First-principles data

According to PET-OMAD-S (machine-learned potential), IrBiS (P213) has a G$_H$ of 78.46 GPa, a VRH-averaged elastic modulus E of 198.1 GPa, a C$_{11}$ of 267.1 GPa, a C$_{12}$ of 74.89 GPa, a C$_{44}$ of 68.48 GPa and a Voigt-Reuss-Hill Poisson ratio ν$_{VRH}$ of 0.262.
According to PET-OMAD-S (machine-learned potential), monoclinic Al2 As3 Ga3 Sb2 (Cm) has a G$_H$ of 33.49 GPa, a VRH-averaged elastic modulus E of 84.20 GPa, a highest Gamma-point phonon wavenumber of the calculated cell of 343.5 cm^-1, a formation energy referenced to the Cm phases of Al$_5$Sb$_2$As$_3$ and Ga$_5$Sb$_2$As$_3$ of -5.726 meV atom⁻¹, a Voigt-Reuss-Hill Poisson ratio ν$_{VRH}$ of 0.257 and a theoretical Vickers hardness (H$_v$, empirical model) of 5.057 GPa.
At the DFT-PBEsol level, rhombohedral Nb1 Ta2 W4 (R-3m) shows a G$_H$ of 103.0 GPa, a VRH-averaged elastic modulus E of 273.8 GPa, a C$_{11}$ of 399.0 GPa, a C$_{12}$ of 197.8 GPa, a C$_{13}$ of 207.3 GPa and a C$_{33}$ of 384.4 GPa.
According to PET-OMat-S (machine-learned potential), tetragonal Au2 Ru1 Zr1 (P4/mmm) has a G$_H$ of 71.20 GPa, a VRH-averaged elastic modulus E of 188.4 GPa, a C$_{11}$ of 254.0 GPa, a C$_{12}$ of 147.6 GPa, a C$_{13}$ of 139.7 GPa and a C$_{33}$ of 235.3 GPa.
At the PET-OMat-S (machine-learned potential) level, tetragonal Au1 Ga1 Ni2 (P4/mmm) shows a G$_H$ of 65.98 GPa, a VRH-averaged elastic modulus E of 173.9 GPa, a C$_{11}$ of 236.6 GPa, a C$_{12}$ of 104.3 GPa, a C$_{13}$ of 133.9 GPa and a C$_{33}$ of 218.0 GPa.
At the MACE-MPA-0 (machine-learned potential) level, BaAgGe3 (I4mm) shows a G$_H$ of 18.94 GPa, a VRH-averaged elastic modulus E of 50.81 GPa, a C$_{11}$ of 72.75 GPa, a C$_{12}$ of 44.23 GPa, a C$_{13}$ of 41.39 GPa and a C$_{33}$ of 80.72 GPa.
According to DFT-PBEsol, tetragonal Cs2 F4 Zn1 (I4/mmm) has a G$_H$ of 14.46 GPa, a VRH-averaged elastic modulus E of 37.90 GPa, a C$_{11}$ of 59.89 GPa, a C$_{12}$ of 25.90 GPa and a C$_{13}$ of 20.64 GPa.
According to MACE-MPA-0 (machine-learned potential), trigonal Mo2 Nb4 Ti3 (P-3m1) has a G$_H$ of 28.27 GPa, a VRH-averaged elastic modulus E of 79.83 GPa, a C$_{11}$ of 191.6 GPa, a C$_{12}$ of 126.0 GPa, a C$_{13}$ of 132.8 GPa and a C$_{33}$ of 196.2 GPa.
At the PET-OMAD-S (machine-learned potential) level, tetragonal Ag1 Ba1 Cd2 Si1 (I4mm) shows a G$_H$ of 24.54 GPa, a VRH-averaged elastic modulus E of 63.89 GPa, a C$_{11}$ of 87.73 GPa, a C$_{12}$ of 23.03 GPa, a C$_{13}$ of 45.39 GPa and a C$_{33}$ of 82.95 GPa.
At the PET-OMAD-S (machine-learned potential) level, tetragonal B2 C2 Sr1 (I4/mcm) shows a G$_H$ of 94.01 GPa, a VRH-averaged elastic modulus E of 228.4 GPa, a C$_{11}$ of 384.9 GPa, a C$_{12}$ of 178.8 GPa, a C$_{13}$ of 29.03 GPa and a C$_{33}$ of 151.8 GPa.
According to PET-OMat-S (machine-learned potential), monoclinic Hg4 Mg2 Se1 Te5 (Cm) has a G$_H$ of 13.60 GPa, a VRH-averaged elastic modulus E of 36.07 GPa, a highest Gamma-point phonon wavenumber of the calculated cell of 259.2 cm^-1, a formation energy referenced to the Imm2 phases of MgHg$_2$Te$_3$ and MgHg$_2$Se$_3$ of -5.066 meV atom⁻¹, a Voigt-Reuss-Hill Poisson ratio ν$_{VRH}$ of 0.326 and an aggregate compressional wave velocity V$_P$ of 2.905 km s⁻¹.
At the PET-MAD-S 1.6 (machine-learned potential) level, cubic As1 O6 Ra2 Y1 (Fm-3m) shows a G$_H$ of 92.64 GPa, a VRH-averaged elastic modulus E of 222.9 GPa, a Voigt-Reuss-Hill Poisson ratio ν$_{VRH}$ of 0.203, an aggregate compressional wave velocity V$_P$ of 5.507 km s⁻¹, a v$_t$ (polycrystal) of 3.361 km s⁻¹ and a Debye temperature from elastic constants of 454.1 K.
At the DFT-PBEsol level, monoclinic Al2 As1 Bi3 Ga1 In1 (Pm) shows a G$_H$ of 19.20 GPa, a VRH-averaged elastic modulus E of 50.46 GPa, a Voigt-Reuss-Hill Poisson ratio ν$_{VRH}$ of 0.314, an aggregate compressional wave velocity V$_P$ of 3.341 km s⁻¹, a v$_t$ (polycrystal) of 1.741 km s⁻¹ and a Debye temperature from elastic constants of 185.0 K.
According to PET-OMat-S (machine-learned potential), tetragonal Al4 Ba2 Ga3 In1 La2 (I4mm) has a G$_H$ of 17.34 GPa, a VRH-averaged elastic modulus E of 43.53 GPa, a C$_{11}$ of 81.34 GPa, a C$_{12}$ of 15.09 GPa, a C$_{13}$ of 22.82 GPa and a C$_{33}$ of 25.07 GPa.
At the MACE-MPA-0 (machine-learned potential) level, Hf3WAl2 (P-3m1) shows a G$_H$ of 74.67 GPa, a VRH-averaged elastic modulus E of 193.9 GPa, a C$_{11}$ of 275.3 GPa, a C$_{12}$ of 114.0 GPa, a C$_{13}$ of 92.40 GPa and a C$_{33}$ of 294.7 GPa.
According to LC-ωPBE, cubic Ba2 Fe1 O6 Sc1 (Fm-3m) (remark: not the ground state) has a G$_H$ of 109.4 GPa, a VRH-averaged elastic modulus E of 270.8 GPa, a C$_{11}$ of 297.4 GPa, a C$_{12}$ of 108.9 GPa, a C$_{44}$ of 120.8 GPa and a largest local spin magnetic moment μ$_{spin}$ of 2.581 Bohr magnetons.
At the DFT-r2SCAN level, triclinic As5 P3 Ta4 (P1) shows a G$_H$ of 111.5 GPa, a VRH-averaged elastic modulus E of 269.5 GPa, a highest Gamma-point phonon wavenumber of the calculated cell of 372.9 cm^-1, a formation energy referenced to the C2/m phases of TaAs$_2$ and TaP$_2$ of 14.61 meV atom⁻¹, a Voigt-Reuss-Hill Poisson ratio ν$_{VRH}$ of 0.209 and an aggregate compressional wave velocity V$_P$ of 5.630 km s⁻¹.
At the PET-OMat-S (machine-learned potential) level, Ag2SiS2Te (Imm2) shows a G$_H$ of 14.44 GPa, a VRH-averaged elastic modulus E of 39.36 GPa, a Voigt-Reuss-Hill Poisson ratio ν$_{VRH}$ of 0.363, an aggregate compressional wave velocity V$_P$ of 3.732 km s⁻¹, a v$_t$ (polycrystal) of 1.729 km s⁻¹ and a Debye temperature from elastic constants of 198.4 K.
At the PET-OMat-S (machine-learned potential) level, MgNiCu (Imma) shows a G$_H$ of 51.36 GPa, a VRH-averaged elastic modulus E of 133.4 GPa, a Voigt-Reuss-Hill Poisson ratio ν$_{VRH}$ of 0.299, an aggregate compressional wave velocity V$_P$ of 5.503 km s⁻¹, a v$_t$ (polycrystal) of 2.947 km s⁻¹ and a Debye temperature from elastic constants of 409.3 K.
At the DFT-PBEsol level, monoclinic Hg2 Mg1 S1 Te3 Zn1 (Cm) shows a G$_H$ of 15.83 GPa, a VRH-averaged elastic modulus E of 42.57 GPa, a highest Gamma-point phonon wavenumber of the calculated cell of 318.8 cm^-1, a formation energy referenced to the I-42m phases of MgHg$_2$ZnS$_4$ and MgHg$_2$ZnTe$_4$ of 15.46 meV atom⁻¹, a Voigt-Reuss-Hill Poisson ratio ν$_{VRH}$ of 0.345 and an aggregate compressional wave velocity V$_P$ of 3.255 km s⁻¹.
At the PET-OMAD-S (machine-learned potential) level, delafossite AgInO2 (R-3m) shows a G$_H$ of 30.16 GPa, a VRH-averaged elastic modulus E of 83.51 GPa, a highest Gamma-point phonon wavenumber of the calculated cell of 594.3 cm^-1 and a Voigt-Reuss-Hill Poisson ratio ν$_{VRH}$ of 0.384.
At the MACE-MPA-0+D3(BJ) (machine-learned potential) level, monoclinic Au2 Rb2 S4 Th1 (C2/m) shows a G$_H$ of 17.91 GPa, a VRH-averaged elastic modulus E of 46.08 GPa, a Voigt-Reuss-Hill Poisson ratio ν$_{VRH}$ of 0.286, an aggregate compressional wave velocity V$_P$ of 2.996 km s⁻¹, a v$_t$ (polycrystal) of 1.639 km s⁻¹ and a Debye temperature from elastic constants of 184.6 K.
According to PET-OMAD-S (machine-learned potential), MgZn3Se3Te (Pmm2) has a G$_H$ of 21.68 GPa, a VRH-averaged elastic modulus E of 57.38 GPa, a Voigt-Reuss-Hill Poisson ratio ν$_{VRH}$ of 0.323, an aggregate compressional wave velocity V$_P$ of 4.109 km s⁻¹, a v$_t$ (polycrystal) of 2.100 km s⁻¹ and a Debye temperature from elastic constants of 240.5 K.
According to PET-OMAD-S (machine-learned potential), hexagonal Cd1 P1 Rb1 (P-6m2) has a G$_H$ of 17.66 GPa, a VRH-averaged elastic modulus E of 44.24 GPa, a C$_{11}$ of 83.07 GPa, a C$_{12}$ of 33.47 GPa, a C$_{13}$ of 7.40 GPa and a C$_{33}$ of 37.45 GPa.